First-principles data

At the scalar-relativistic PBE0 level, a free pair of neutral calcium and krypton atoms (lowest-energy electronic solution found, vs. two non-interacting atoms) (remark: not checked against measurements) shows a pair potential V(r) at r = 1.2 Å of 68.13 eV, a pair potential V(r) at r = 1.3 Å of 48.55 eV, a pair potential V(r) at r = 1.4 Å of 34.63 eV, a pair potential V(r) at r = 1.5 Å of 24.83 eV, a pair potential V(r) at r = 1.6 Å of 17.82 eV and a pair potential V(r) at r = 1.8 Å of 9.136 eV.
According to scalar-relativistic PBE0, a free pair of neutral argon and iodine atoms (lowest-energy electronic solution found, vs. two non-interacting atoms) (remark: not checked against measurements) has a pair potential V(r) at r = 2 Å of 5.468 eV, a pair potential V(r) at r = 2.2 Å of 2.762 eV, a pair potential V(r) at r = 2.4 Å of 1.361 eV, a pair potential V(r) at r = 2.6 Å of 0.651 eV, a pair potential V(r) at r = 2.8 Å of 0.300 eV and a pair potential V(r) at r = 3 Å of 0.130 eV.
According to scalar-relativistic CCSD(T), a free pair of neutral aluminum and rhodium atoms (lowest-energy electronic solution found, vs. two non-interacting atoms) (remark: not checked against measurements) has a pair potential V(r) at r = 0.5 Å of 1111.0 eV, a pair potential V(r) at r = 0.6 Å of 631.3 eV, a pair potential V(r) at r = 0.7 Å of 381.7 eV, a pair potential V(r) at r = 0.8 Å of 239.2 eV, a pair potential V(r) at r = 0.9 Å of 151.3 eV and a pair potential V(r) at r = 1 Å of 94.61 eV.
According to scalar-relativistic r²SCAN, a free pair of neutral tellurium and lanthanum atoms (lowest-energy electronic solution found, vs. two non-interacting atoms) (remark: not checked against measurements; r2SCAN's free La atom has a configuration that isn't the lowest in CCSD(T)) has a pair potential V(r) at r = 2 Å of 5.027 eV, a pair potential V(r) at r = 2.2 Å of -0.678 eV and a pair potential V(r) at r = 2.4 Å of -3.331 eV.